First-principles data

[PBEsol] Li6OTe2 (Fm-3m): bulk modulus = 29 GPa
[PBEsol] Ti2NbMoN4 (#187): bulk modulus = 318 GPa
[PBEsol] ZrV5N6 (P-3m1): bulk modulus = 324 GPa
[PET-OMAD-S (machine-learned potential)] NiAs-type RhBi (P63/mmc): bulk modulus = 126 GPa
[PBEsol] Mg2Cd4ZnS7 (#160): bulk modulus = 62 GPa
[PET-OMat-S (machine-learned potential)] Pd10CoNi (I4/mmm): bulk modulus = 160 GPa
[PBEsol] Al6WO12 (#148): bulk modulus = 228 GPa
[PBEsol] AgAlSn (F-43m): bulk modulus = 74 GPa